Calculated properties

sodium tellurate (No. 121)
functional: v2-sregTM
calculated band gap Eg: 3.02 eV

Al2PAs (No. 160), lattice parameters set to Ga2PAs values
functional: HSE06
calculated band gap Eg: 2.05 eV

Rb2InBiI6 (No. 148), (11-20) in-plane biaxial strain of -3.6%, no out-of-plane cell relaxation
functional: HISS+SOC
remark: doubtful: the cells may be in different spin or electronic states, so their differences needn't come from the stated change
calculated band gap Eg: 0.35 eV

Pb2SiGe3 (No. 8), at a pressure of 6 GPa
functional: r²SCAN
calculated band gap Eg: 0.00 eV